First-principles data

We ran GW (G0W0 from PBE) on ZnTiO2Cl2 (space group Pmm2) and found that its theoretical band gap is 4.48 eV.
We ran PBE on NaNbO3 (space group Pna21) (-1.5% biaxial strain in the (001) plane) and found that its theoretical band gap is 2.84 eV. In experiments on unstrained NaNbO3 (Pbcm), the band gap is 3.28 eV (approximate).